HSE predicts that substitutional F on the O site (F_O) in rutile (TiO2) (charge 0, spin 1/2, about Cs symmetry, nucleus: Ti with 5 O at 1.98 to 2.04 Å and 1 F at 2.08 Å, with the most spin) (remark: not checked against measurements) has a nuclear quadrupole coupling constant C_Q of ⁴⁷Ti of 26.6 MHz and a η_EFG of 0.86.